Computed values

r2SCAN predicts that a neutral magnesium-on-aluminum antisite (Mg_Al) (site 1 of 4) in intermetallic Mg₃LaAl₈ in #143 (simulation box of 36 atoms) has a density of states within about 0.4 eV of the Fermi level of 0.398 states/eV per atom.
PBEsol predicts that Zr2Ni2GaSb in I-42d (remark: doubtful) has a hole mass (harmonic mean over directions) of 0.712 m_e.
r2SCAN+SOC predicts that the (10-10) facet of intermetallic CaY₂Cu₆ in #191 (film 6.3 angstroms in thickness) (remark: doubtful: it includes the strain energy of another functional's geometry) has a surface energy of 1.41 J/m2.
HSE06 gives Ga₇P₃As₂Sb₂ in #8 a calculated widest gap near the Fermi level of 1.336 eV and a calculated gap between filled and empty levels of 1.336 eV.
optB88-vdW gives the magnesium silver indium selenide Mg₂AgInSe₄ in #121 a formation energy of -0.87 eV/atom.
HSE06 predicts that the magnesium lanthanum niobium nitride Mg₂LaNbN₄ in #31 has a calculated widest gap near the Fermi level of 3.537 eV and a calculated gap between filled and empty levels of 3.537 eV.
HSE06 predicts that Ti6ZnBi in P-6m2 has a density of states within about 0.4 eV of the Fermi level of 0.691 states/eV per atom.
r2SCAN gives tantalum incorporated on the hafnium sublattice (Ta_Hf) in dihafnium silicide in #140 (substituted fraction x = 1/16) a density of states within about 0.4 eV of the Fermi level of 0.379 states/eV per atom.
PET-OMAD-S (machine-learned potential) gives the (11-20) facet of intermetallic TiCu₂Al₄ in #160 (film 5.6 angstroms in thickness) a surface energy of 1.39 J/m2.
HSE06 predicts that a film, in (0001) orientation, of intermetallic MnIr₂Al₄ (approximately 13 Å thick, indexed in the unit cell of the ordered structure) has a magnetic moment of 0.48 μB/atom.
r2SCAN-L gives intermetallic HfNb₂Al₂ in #127 a density of states within about 0.4 eV of the Fermi level of 0.672 states/eV per atom.
r2SCAN gives the scandium silver fluoride ScAgF₄ in #14 a hole mass (harmonic mean over directions) of 3.068 m_e.
MACE-MPA-0 (machine-learned potential) gives a neutral aluminum vacancy (V_Al) in gallium aluminum nitride Ga₅AlN₆ in #25 (relative to the pure elements, supercell of 48 atoms) a formation energy of 7.85 eV.
PBEsol gives the (001) facet of FeSi-type chromium monogermanide (film 4.7 angstroms in thickness) a density of states within about 0.2 eV of the Fermi level of 0.757 states/eV per atom and a largest spin moment on one atom of 0.000 μB.
PBEsol gives a neutral tellurium vacancy (V_Te) (site 1 of 3) in Hg₆SSe₂Te₃ in #1 (simulation box of 36 atoms) a mean outward shift of the defect site's first shell of neighbours of -0.463 Å and a largest shift of a host atom of 0.900 Å.
HSE06 gives a neutral Pd vacancy in HfPd3 in Pm-3m (32-atom cell) (remark: doubtful) a density of states within about 0.4 eV of the Fermi level of 0.248 states/eV per atom.
r2SCAN gives phosphorus incorporated on the tin sublattice (P_Sn) in tin titanium oxide Sn₂TiO₄ in #135 (substituted fraction x = 1/8) (remark: doubtful: the cells may be in different spin or electronic states, so their differences needn't come from the stated change) a net spin moment of the cell of 0.333 μB and a largest spin moment on one atom of 0.154 μB.
LDA predicts that bismuth incorporated on the tellurium sublattice (Bi_Te) (site 2 of 2) in Mo₂SSe₂Te in #8 (substituted fraction x = 1/4) (remark: doubtful: it includes the strain energy of another functional's geometry) has a substitution energy of 1.36 eV.
r2SCAN gives cobalt incorporated on the nickel sublattice (Co_Ni) in intermetallic Ba₃CaNi in #166 (substituted fraction x = 1/7) a substitution energy of 1.27 eV.
MN15-L predicts that intermetallic Ni₃Ag₃Sn₂ in #25 has a density of states within about 0.4 eV of the Fermi level of 0.562 states/eV per atom.
r2SCAN predicts that a neutral native magnesium interstitial (Mgᵢ) in magnesium gold fluoride MgAuF₅ in #2 (simulation box of 28 atoms) has a largest shift of a host atom of 1.928 Å.
PBEsol gives the (101) facet of intermetallic Nb₈Au in #139 (film 6.4 angstroms in thickness) a density of states within about 0.2 eV of the Fermi level of 1.154 states/eV per atom.
r2SCAN predicts that the hafnium manganese arsenide Hf₆MnAs₂ in #157 has a density of states within about 0.4 eV of the Fermi level of 0.611 states/eV per atom, a spin polarisation near the Fermi level of -5.51 % and a largest spin moment on one atom of 1.981 μB.
WC predicts that a film, in (001) orientation, of intermetallic Ag₄Cu (~9 Å thick ({111} of the parent cubic lattice)) has a calculated band gap of 0.00 eV.